Simulation summary

compound; system; method; remark; result
In-Ga-Zn oxide (amorphous, 3:2:1 metal atomic ratio); O atom (bonded to 3 In and 1 Zn at 2.04 to 2.23 Å), defect-free, quenched sample 6; LAK on r2SCAN geometries; "such values missed their lab check; a learned potential made the glass"; ¹⁷O quadrupole coupling constant (C_Q) -2.05 MHz
amorphous GaZnO_x (Ga/Zn = 1/1); "O atom (bonded to 2 Ga and 1 Zn; 3.94 Å from the defect) at interstitial H (charge +1; as a hydroxyl; nearest metals Zn at 2.2 Å, Ga at 2.3 Å, Zn at 2.4 Å, Zn at 2.6 Å and Ga at 2.6 Å)"; DFT (r2SCAN); "such values missed their lab check; a learned potential made the glass"; "¹⁷O quadrupole coupling constant (C_Q) 4.61 MHz; asymmetry ηQ of the quadrupole coupling tensor 0.15"
amorphous In-Ga-Zn oxide (In:Ga:Zn = 1:2:1); O atom (bonded to 1 In and 2 Ga at 1.82 to 2.05 Å), defect-free, quenched sample 7; LAK on r2SCAN geometries; "such values missed their lab check; a learned potential made the glass"; ¹⁷O quadrupole coupling constant (C_Q) 3.49 MHz
amorphous GaZnO_x (Ga/Zn = 1/2); O atom (bonded to 3 Ga at 1.85 to 1.89 Å), defect-free, quenched sample 4; LAK on r2SCAN geometries; "such values missed their lab check; a learned potential made the glass"; ¹⁷O quadrupole coupling constant (C_Q) 5.38 MHz
amorphous InGaO_x (In/Ga = 1/1); "O atom (neighbours Ga at 1.86 Å (which has 4 O), In at 2.19 Å (5 O), In at 2.21 Å (6 O), In at 2.45 Å (6 O); 2.72 Å from the defect) at interstitial H (charge -1; as H on metal; nearest metals In at 1.8 Å, In at 2.1 Å, In at 3.1 Å, Ga at 3.3 Å and Ga at 3.3 Å)"; DFT (r2SCAN); "such values missed their lab check; a learned potential made the glass; usually not the lowest form at this charge; includes a lasting rearrangement of the glass"; "¹⁷O quadrupole coupling constant (C_Q) -3.80 MHz; asymmetry ηQ of the quadrupole coupling tensor 0.49"
amorphous InZnO_x (In/Zn = 2/1); "O atom (bonded to 4 Zn; 3.18 Å from the defect) at an O vacancy (charge 0; the missing O was bonded to 3 In and 1 Zn; nearest metals Zn at 1.8 Å, In at 1.8 Å, In at 2.5 Å, In at 2.7 Å and Zn at 3.8 Å)"; HSE06 on r2SCAN geometries; "such values missed their lab check; a learned potential made the glass"; ¹⁷O quadrupole coupling constant (C_Q) 1.16 MHz
amorphous InGaO_x (In/Ga = 1/2); O atom (bonded to 3 Ga at 1.91 to 2.00 Å), defect-free, quenched sample 3; LAK on r2SCAN geometries; "such values missed their lab check; a learned potential made the glass"; ¹⁷O quadrupole coupling constant (C_Q) 5.23 MHz
In-Ga-Zn oxide (amorphous, 1:4:1 metal atomic ratio); "O atom (bonded to 1 In, 1 Ga and 1 Zn; 3.18 Å from the defect) at interstitial H (charge +1; as a hydroxyl; nearest metals Ga at 2.4 Å, In at 2.7 Å, Ga at 3.0 Å, Zn at 3.1 Å and Ga at 3.4 Å)"; DFT (r2SCAN); "such values missed their lab check; a learned potential made the glass"; "¹⁷O quadrupole coupling constant (C_Q) 5.66 MHz; asymmetry ηQ of the quadrupole coupling tensor 0.82"
amorphous In-Ga-Zn oxide (In:Ga:Zn = 5:1:6); O atom (bonded to 1 In, 1 Ga and 1 Zn at 1.83 to 2.09 Å), defect-free, quenched sample 5; LAK on r2SCAN geometries; "such values missed their lab check; a learned potential made the glass"; ¹⁷O quadrupole coupling constant (C_Q) 4.37 MHz
amorphous In-Ga-Zn oxide (In:Ga:Zn = 4:1:1); O atom (bonded to 2 In and 1 Ga at 1.79 to 2.14 Å), defect-free, quenched sample 7; LAK on r2SCAN geometries; "such values missed their lab check; a learned potential made the glass"; ¹⁷O quadrupole coupling constant (C_Q) 4.93 MHz
amorphous In-Ga-Zn oxide (In:Ga:Zn = 4:2:3); "O atom (bonded to 2 In and 1 Ga; 3.10 Å from the defect) at an O vacancy (charge +2; the missing O was bonded to 1 In, 1 Ga and 1 Zn; nearest metals In at 2.3 Å, Zn at 2.7 Å, Zn at 2.7 Å, Ga at 3.2 Å and Ga at 3.4 Å)"; HSE06 on r2SCAN geometries; "such values missed their lab check; a learned potential made the glass; includes a lasting rearrangement of the glass"; ¹⁷O quadrupole coupling constant (C_Q) 5.18 MHz
amorphous In-Ga oxide (In:Ga = 2:1); "O atom (bonded to 4 In; 3.80 Å from the defect) at an O vacancy (charge +2; the missing O was bonded to 2 In and 1 Ga; nearest metals In at 2.0 Å, In at 2.1 Å, Ga at 2.4 Å, In at 2.9 Å and Ga at 3.4 Å)"; LAK on r2SCAN geometries; "such values missed their lab check; a learned potential made the glass; includes a lasting rearrangement of the glass"; ¹⁷O quadrupole coupling constant (C_Q) 1.17 MHz